Simulation summary

With r²SCAN+rVV10, we obtain for Bi$_{23}$CmSe$_{30}$S$_{6}$ [Cm, monoclinic] a ρ$_{calc}$ of 7.08 g cm⁻³, a ΔE vs. competing phases of 95 meV/atom and a cohesion energy of 3.13 eV per atom.
Calculations on HgAg$_{3}$ [P2/m, monoclinic] with r²SCAN yield a magnetic moment of 0.00 Bohr magnetons per atom.
With r²SCAN, we obtain for the (110) surface of Ba4As2Te [I-42d] a surface energy σ of 0.58 J/m2.
With r²SCAN, we obtain for Re$_{3}$Ta$_{3}$N(100) [Fd-3m, cubic] an E$_{vac}$ − E$_{F}$ of 3.92 eV.
Calculations on MnWSb$_{7}$B$_{7}$F$_{64}$ [Cmm2, orthorhombic] with HSE yield a theoretical E$_{gap}$ of 1.78 eV.
Calculations on KInGe4Se8S2 [I-4] with the study of doping limits (r²SCAN+rVV10, against HSE06's band edges) yield a p-type doping limit above the VBM of 1.32 eV, an n-type Fermi-level pinning position below the conduction band edge of 1.08 eV and a doping limit (lesser of n-type and p-type) of 1.08 eV.
Calculations on ordered RhIn$_{0.75}$Al$_{0.25}$(001) [P2/m, monoclinic] with RPBE yield a ΔE_H (RPBE) of -0.25 eV.
Calculations on the point defect Pd$_\text{Ag}$ in Sn$_{4}$Sc$_{4}$Ag$_{5}$Li$_{7}$O$_{20}$ [C2/m, monoclinic] with the study of a defect (r²SCAN+rVV10, along one configuration coordinate) yield a width of the acceptor-related luminescence band at room temperature of 0.43 eV and a Huang-Rhys factor of the defect of 7.2.
With r²SCAN, we obtain for SrGe [P2$_{1}$2$_{1}$2$_{1}$, orthorhombic] (elements: metals) (remark: another defect is cheaper) a minimum swap energy ΔE$_{swap}$ over pairs of unlike atoms of 3.39 eV.
Calculations on Cu$_{3}$SeCl$_{2}$(051) [Imm2, orthorhombic] with r²SCAN yield a surface energy σ of 0.19 J/m2.
With r²SCAN, we obtain for the (100) surface of Co6AlGe [P4/mmm] a surface energy σ of 1.96 J/m2.
With r²SCAN+U, we obtain for VCrO$_{3}$ [R-3, rhombohedral] a maximum magnetic moment on an individual atom of 2.41 μ_B, a magnetic polarization J of 0.00 T and an energy change from FM to the most stable non-FM ordering of -22 meV per magnetic atom.
Calculations on NiMgSiO$_{4}$ [Imma, orthorhombic] with HSE yield a maximum magnetic moment on an individual atom of 1.71 μ_B, a magnetic polarization J of 0.00 T and an energy change from FM to the most stable non-FM ordering of -6 meV per magnetic atom.
Calculations on MoLi$_{2}$O$_{4}$ [Fd-3m, cubic] with r²SCAN+U+rVV10 yield a G of 42.8 GPa and a Young modulus of 108 GPa.
Calculations on Pr2ZrS5 [Pnma] with HSE (remark: 4f levels left out) yield a theoretical E$_{gap}$ of 1.80 eV.
With r²SCAN, we obtain for La2Re2O [Fd-3m] a ρ$_{calc}$ of 11.37 g cm⁻³, a ΔE vs. competing phases of 179 meV/atom, a cohesion energy of 6.21 eV per atom and a DOS at the Fermi level of 0.83 per eV per atom.